1. elementary step SiCl3I* → SiCl2I* + Cl* on the Ni-terminated (100) surface of δ-Ni2Si (axes b < a < c): rev-vdW-DF2 (remark: this method missed its lab check; the saddle is mainly another motion than the bond's breaking) intrinsic activation energy of the surface step, from the adsorbed reactant 0.32 eV, TS energy vs. gas-phase reactant -1.00 eV
2. AlF3(a) → AlF2(a) + F(a) on the Rh(211) facet: RPBE//rev-vdW-DF2 intrinsic activation energy of the surface step, from the adsorbed reactant 0.67 eV, TS energy vs. gas-phase reactant -0.21 eV